Zr₂Hf₂N₃ [C2/m], (001)-oriented surface by r2SCAN+rVV10 => work function 3.63 eV
HfNb6Mo2 [C2/m] by r2SCAN => net spin moment 0.00 μB per atom
BiY₃S₆ [P2₁/m] by the study of doping limits (r2SCAN, against HSE06's band edges) => depth of the n-type pinning level below the bottom of the conduction band 0.74 eV, p-type Fermi-level pinning energy above the valence-band maximum 0.55 eV
schafarzikite-type zinc antimonite by r2SCAN+rVV10 => net spin moment 0.00 μB per atom
Ta2AlC MAX phase [P63/mmc] by r2SCAN (remark: −1.51 eV on another face) => ΔE_ads(OH) at the r²SCAN level -2.073 eV
Y₂W₃O₁₂ (yttrium tungstate) [C2/c] by r2SCAN => heat of formation -2.87 eV per atom [experiment: Y2W3O12 (Pbcn): formation enthalpy -4740 kJ/mol, or -2.89 eV/atom]
CdCu₂GeTe₄ [I-42m], point defect Oᵢ by the study of a defect (r2SCAN+rVV10, against HSE06's band edges) => mid-gap defect formation energy in the most favourable chemical-potential limit 2.50 eV, ΔE_f of the interstitial (E_F at mid-gap, μ of the pure element) -0.29 eV
Sn₇RhPb₈Te₁₆ [P1] by r2SCAN+rVV10 => site magnetic moment (max.) 0.56 μB, magnetization 0.00 T, absolute spin polarisation at the Fermi level 0.00 %, magnetic energy difference ΔE = E_other − E_FM (lowest-energy other order) -10 meV per magnetic atom
Ga₂Te₃ (gallium sesquitelluride) [Cc], neutral point defect V_Te, Te-rich by r2SCAN+rVV10 => formation energy 1.44 eV
Mg2Ge3O8 [C2/m] by r2SCAN => heat of formation -2.19 eV per atom
Ho3Tl5 [Cmcm], (111) surface by r2SCAN => specific surface energy 0.75 J m-2
AlCa₃As₃ [Pnma] by r2SCAN+rVV10 => density 3.63 g/cm³, decomposition energy (negative if stable) -28 meV atom⁻¹, E_coh 4.07 eV per atom